First-principles data

Q: What does r2SCAN+rVV10 give for Re_2 on clean ZrN(100) (lowest total energy among the structures sampled, no cluster-surface reaction) (remark: this method missed its lab check)?
A: The binding energy per atom relative to isolated adatoms (positive = bound) is 0.77 eV, the ΔE for detaching one adatom to infinite separation on the surface is 1.54 eV, the per-atom energy with the bulk metal as zero is 2.98 eV and the per-atom atomisation energy of the adsorbed cluster into gas-phase atoms, leaving the clean slab is 4.98 eV.

Q: What does PBEsol give for a 2-atom Mg cluster on bare β-Mo2N(001) (lowest form found, unreacted with the surface) (remark: the same calculation in r2SCAN+rVV10 missed its lab check)?
A: The binding energy per atom relative to isolated adatoms (positive = bound) is 0.12 eV, the ΔE for detaching one adatom to infinite separation on the surface is 0.24 eV, the per-atom energy with the bulk metal as zero is -0.25 eV and the per-atom atomisation energy of the adsorbed cluster into gas-phase atoms, leaving the clean slab is 1.96 eV.

Task: estimate the r2SCAN+rVV10 result for a 3-atom In cluster on α-cristobalite SiO2(101) with 2.4 OSiMe3 and 2.4 OH per nm² (lowest form found, unreacted with the surface) (remark: this method missed its lab check; an atom lies within the surface; may include a change of the surface itself).
Answer: binding energy per atom relative to isolated adatoms (positive = bound) 0.60 eV and ΔE for detaching one adatom to infinite separation on the surface 1.17 eV

Task: estimate the PBEsol result for a 2-atom Al cluster on bare RuAl(110) (lowest form found, unreacted with the surface) (remark: the same calculation in r2SCAN+rVV10 missed its lab check).
Answer: binding energy per atom relative to isolated adatoms (positive = bound) 0.01 eV, ΔE for detaching one adatom to infinite separation on the surface 0.02 eV, per-atom energy with the bulk metal as zero -0.78 eV and per-atom atomisation energy of the adsorbed cluster into gas-phase atoms, leaving the clean slab 4.59 eV

Task: estimate the PBEsol result for a 2-atom Zn cluster on bare β-Si3N4(0001) (lowest total energy among the structures sampled, no cluster-surface reaction) (remark: the same calculation in r2SCAN+rVV10 missed its lab check; the intact adatom is only metastable; the surface is metastable, as it has a lower form; the flat form isn't level).
Answer: binding energy per atom relative to isolated adatoms (positive = bound) -0.07 eV and ΔE for detaching one adatom to infinite separation on the surface -0.13 eV

Task: estimate the PBEsol result for a 2-atom Mn cluster on Cu(100) (lowest form found, unreacted with the surface) (remark: the same calculation in r2SCAN+rVV10 missed its lab check).
Answer: binding energy per atom relative to isolated adatoms (positive = bound) 0.21 eV, ΔE for detaching one adatom to infinite separation on the surface 0.43 eV and per-atom atomisation energy of the adsorbed cluster into gas-phase atoms, leaving the clean slab 3.26 eV

Task: estimate the PBEsol result for In 5-mer on clean Ge(100) reconstructed p(2×2) with buckled dimers (lowest total energy among the structures sampled, no cluster-surface reaction) (remark: the same calculation in r2SCAN+rVV10 missed its lab check; a cluster changed between flat and heaped in this method; the flat form isn't level).
Answer: binding energy per atom relative to isolated adatoms (positive = bound) 0.28 eV, per-atom atomisation energy of the adsorbed cluster into gas-phase atoms, leaving the clean slab 2.87 eV and energy cost of dividing into two surface-bound clusters with 3 and 2 atoms 0.25 eV

Task: estimate the rev-vdW-DF2 result for a 2-atom Au cluster on monolayer MoSe2 (lowest form found, unreacted with the surface) (remark: the same calculation in r2SCAN+rVV10 missed its lab check).
Answer: binding energy per atom relative to isolated adatoms (positive = bound) 0.87 eV, ΔE for detaching one adatom to infinite separation on the surface 1.74 eV, per-atom energy with the bulk metal as zero 1.56 eV and per-atom atomisation energy of the adsorbed cluster into gas-phase atoms, leaving the clean slab 1.81 eV

Q: What does rev-vdW-DF2 give for a 3-atom Zn cluster on hydroxylated monoclinic HfO2(-111), with 2.3 terminal OH and 2.3 bridging OH per nm² (lowest form found, unreacted with the surface) (remark: the same calculation in r2SCAN+rVV10 missed its lab check)?
A: The binding energy per atom relative to isolated adatoms (positive = bound) is 0.00 eV, the ΔE for detaching one adatom to infinite separation on the surface is 0.00 eV, the per-atom energy with the bulk metal as zero is 0.81 eV and the per-atom atomisation energy of the adsorbed cluster into gas-phase atoms, leaving the clean slab is 0.29 eV.